First-principles data

According to DFT (PBE), CoNiGe2(100) (Pmn21) (6.8 Å thick film) has an electron work function of 4.53 eV.